VAsSiO in Pmma / DFT-r2SCAN / net spin moment: 0.5 μB/atom
BaTa<sub>2</sub>As<sub>2</sub>O<sub>11</sub> in R-3m, shear strain of +4.5% between the [1-100] and [11-20] directions / DFT-HSE06 / calculated VBM–CBM gap: 4.3 eV
silver orthophosphate (Ag<sub>3</sub>PO<sub>4</sub>) in P-43n, -1.6% uniaxial strain parallel to [001] / DFT-HSE06 / calculated VBM–CBM gap: 1.8 eV
TiSiC2 in P63mc, +0.75% uniaxial strain along [11-20] / MACE-MPA-0 (machine-learned potential) / energy difference ΔE with respect to the unstrained lattice: 0.334 meV per atom / stress along the uniaxial loading direction (positive for tension): 1.228 GPa
In<sub>2</sub>AlP<sub>2</sub>As in P3m1 / BEEF-vdW / formation energy: -0.3 eV/atom
CIN in R3m, at 1 GPa / MN15-L / effective mass of electrons: 0.72 mₑ
RbLi2BrCl2 in Immm / DFT-HSE06 / calculated VBM–CBM gap: 6.1 eV
ordered Mg<sub>0.8</sub>Zn<sub>0.2</sub>S in R3m, +1.5% axial strain along [11-20] at fixed cross-section / GW (G0W0@r2SCAN) / calculated lowest direct bandgap: 4.366 eV